Calculated properties

| formula | space group | case | method | remark | result |
|---|---|---|---|---|---|
| SrAgSCl | P4/nmm, no. 129 | - | PBEsol | doubtful | low-frequency dielectric constant 27.6 |
| InAlB2P4 | Pmm2 | at 7.5 GPa | LDA | - | atomic volume 15.3 A^3/atom |
| ordered Mg$_{0.5}$Zn$_{0.5}$S$_{0.5}$Se$_{0.5}$ | P-4m2, no. 115 | - | r2SCAN | - | length of lattice vector a 4.001 Å; unit cell dimension c 11.36 Å; theoretical density 3.665 g/cm3; mean nearest-neighbour distance 2.424 Å |
| K$_2$WOCl$_5$ | I4mm, no. 107 | - | PBEsol | - | atomic volume 24.8 A^3/atom |